First-principles data

Within r2SCAN molecular dynamics, the recoil ejection of MoF from the surface of F/Mo(110) at a coverage of 4.8 atoms/nm² (single trajectory, E$_{recoil}$ = 9.81 eV, whole-group kick of MoF (shared ligands counted) outward along the normal, 10 Mo-Mo + 1 Mo-F + 2 F-Mo anchoring bonds, Mo depth 1.37 Å below the highest atom, 0.84 nm² cell at 0 K) is found to have a kinetic energy of the MoF along the normal (at 145.31 fs) of 1.03 eV, a kinetic energy of the MoF along the normal (at 187.81 fs) of 0.54 eV and a kinetic energy of the MoF along the normal (at 253.19 fs) of 0.26 eV.